First-principles data

crystal & symmetry & case & method & remark & result \\
\hline
Ta2WC3 & C2/m & +2.4% uniaxial strain along [010] & DFT-PBE & - & density of states within about 0.4 eV of the Fermi level 0.364 states/eV per atom \\
WMoGeSi$_{3}$ & P4mm, No. 99 & +1.2% biaxial strain in the (001) plane & DFT (LDA) & doubtful & density of states within about 0.4 eV of the Fermi level 0.133 states/eV per atom \\
HFeSe2 & P-1 & at 6 GPa & LDA+U & - & density of states within about 0.4 eV of the Fermi level 0.287 states/eV per atom \\
hexagonal pentaniobium trisilicide & - & at 8 GPa & PW91 & - & density of states within about 0.4 eV of the Fermi level 0.682 states/eV per atom \\
Ru$_{4}$CoNiAl$_{6}$ & Cmmm, No. 65 & +2% biaxial strain in the (001) plane & optB86b-vdW & doubtful & density of states within about 0.4 eV of the Fermi level 0.535 states/eV per atom; spin polarisation near the Fermi level -4.64 %; largest spin moment on one atom 0.190 μB \\
Pb$_{3}$C$_{2}$Ge & P3m1, No. 156 & at 6 GPa & DFT-r2SCAN & - & density of states within about 0.4 eV of the Fermi level 0.199 states/eV per atom \\
Pt3Cu4Al5 & Cmm2 & on the lattice of Co3Cu4Al5 & DFT-PBEsol & - & density of states within about 0.4 eV of the Fermi level 0.330 states/eV per atom \\
W$_{2}$CrO$_{9}$ & Cmmm, No. 65 & - & DFT-r2SCAN & - & density of states within about 0.4 eV of the Fermi level 0.231 states/eV per atom \\
Fe$_{13}$Mn$_{3}$ & P4/mmm, No. 123 & - & LDA (VWN) & - & density of states within about 0.4 eV of the Fermi level 1.226 states/eV per atom; spin polarisation near the Fermi level 39.16 %; largest spin moment on one atom 2.208 μB \\
TaMo$_{3}$S$_{5}$Te$_{3}$ & Pm, No. 6 & -3.6% biaxial strain in the (001) plane & PBE+D3(BJ) & - & density of states within about 0.4 eV of the Fermi level 0.286 states/eV per atom; energy relative to the unstrained cell 37.53 meV/atom; mean in-plane stress, positive in tension -8.881 GPa \\
SbB$_{2}$N$_{3}$ & P3m1, No. 156 & on the lattice of AlB2N3 & DFT (LDA) & - & density of states within about 0.4 eV of the Fermi level 0.102 states/eV per atom \\
HfMoCN & P$\bar{6}$, No. 174 & at 12 GPa & LAK & - & density of states within about 0.4 eV of the Fermi level 0.272 states/eV per atom \\